- bare Cu(100), ordered monolayer of the alcohol C4H10O (R-OH → RO* + ½ H2, R = butyl), 5.26 molecules per nm², 2 per cell: optB88-vdW on rev-vdW-DF2 geometries (remark: not checked against measurements; noisy by about 0.05 eV) substrate workfunction (WF) before SAM deposition 4.83 eV
- bare Al(111), ordered monolayer of the phosphonic acid C11H25O3P (R-PO(OH)2 → RPO3H* + ½ H2, R = undecyl), 4.84 molecules per nm², 1 per cell: r²SCAN+rVV10 on rev-vdW-DF2 geometries (remark: not checked against measurements) substrate workfunction (WF) before SAM deposition 4.21 eV
- bare (111)-oriented silver surface, ordered monolayer of the phosphonic acid C6H2F5O3P (R-PO(OH)2 → RPO3H* + ½ H2, R = pentafluorophenyl), 3.47 molecules per square nanometre, with 2 in the computational cell: optB88-vdW on rev-vdW-DF2 geometries (remark: not checked against measurements; noisy by about 0.05 eV) substrate workfunction (WF) before SAM deposition 4.78 eV
- bare RuO2(110), ordered monolayer of the thiol C12H26S (R-SH → RS* + H*, R = dodecyl, H* on a surface anion), 3.4 molecules per nm², 2 per cell: r²SCAN+rVV10 on rev-vdW-DF2 geometries (remark: not checked against measurements; r2SCAN+rVV10's magnetism here may be an artefact) substrate workfunction (WF) before SAM deposition 5.61 eV
- bare (110)-oriented tantalum surface, ordered monolayer of the carboxylic acid C7H6O2 (R-COOH → RCOO* + ½ H2, R = phenyl), 4.35 molecules per square nanometre, with 2 in the computational cell: rev-vdW-DF2 (remark: not checked against measurements) substrate workfunction (WF) before SAM deposition 5.01 eV
- bare Pt(111), ordered monolayer of the alcohol C18H38O (R-OH → RO* + ½ H2, R = octadecyl), 3.75 molecules per nm², 1 per cell: optB88-vdW on rev-vdW-DF2 geometries (remark: not checked against measurements; noisy by about 0.05 eV) substrate workfunction (WF) before SAM deposition 6.00 eV
- bare (111)-oriented iridium surface, ordered monolayer of the carboxylic acid C13H26O2 (R-COOH → RCOO* + ½ H2, R = dodecyl), 3.93 molecules per square nanometre, with 1 in the computational cell: optB88-vdW on rev-vdW-DF2 geometries (remark: not checked against measurements; noisy by about 0.05 eV) substrate workfunction (WF) before SAM deposition 5.77 eV
- uncoated beta-Mo₂N(001), ordered monolayer of the thiol C18H38S (R-SH → RS* + ½ H2, R = octadecyl), 3.69 molecules per square nanometre, with 2 in the computational cell: optB88-vdW on rev-vdW-DF2 geometries (remark: not checked against measurements; r2SCAN+rVV10's magnetism here may be an artefact; noisy by about 0.05 eV) substrate workfunction (WF) before SAM deposition 4.15 eV